compound & symmetry & system & experiment & functional & remark & result \\
\hline
triclinic InCu$_3$Ag & P$\bar{1}$, triclinic & neutral In-on-Cu antisite (In$_{Cu}$) (site 4 of 4), 30-atom supercell, referenced to the pure elements & - & MACE-MPA-0 (machine-learned potential) & - & defect formation enthalpy ΔH$_f$ 0.31 eV \\
epsilon-Ti$_2$N & - & - & a = 4.946, c = 3.03 Å (β, TiO2 type) & DFT-r2SCAN & - & a 4.936 Å; lattice parameter c 3.023 Å \\
L21 AlNi$_2$Hf & - & (110)-oriented surface, 8.5 Å slab & - & HSE12s+SOC & doubtful: it includes the strain energy of another functional's geometry & surface formation energy 1.83 J/m2 \\
trigonal NiPt$_2$Ti$_3$Ge$_3$ & P3m1, trigonal & (11$\bar{2}$0)-oriented surface, 4.1 Å slab & - & DFT-r2SCAN & - & surface formation energy 1.99 J/m2 \\
tetragonal RuMn$_4$Nb$_5$ & P4/mmm, tetragonal & (110)-oriented surface, 4.3 Å slab & - & HISS & doubtful: it includes the strain energy of another functional's geometry & surface formation energy 1.74 J/m2 \\
calcite-type FeBO$_3$ & R$\bar{3}$c, rhombohedral & Co dopant on a Fe site (Co$_{Fe}$), site fraction 1/8 & - & DFT-r2SCAN & - & total magnetic moment per cell 1 μ_B; maximum local spin moment 3.935 μ_B \\
tetragonal Co$_2$CsS$_2$ & I4/mmm, tetragonal & (100)-oriented surface, 7.4 Å slab & - & DFT (LDA) & - & net magnetization 0.00 μB per atom \\
wurtzite-kesterite ZnCu$_2$SiS$_4$ & - & Cd dopant on a Cu site (Cd$_{Cu}$) (site 2 of 2), site fraction 1/8 & - & N12 & doubtful: it includes the strain energy of another functional's geometry & ΔE$_{sub}$ 2.01 eV \\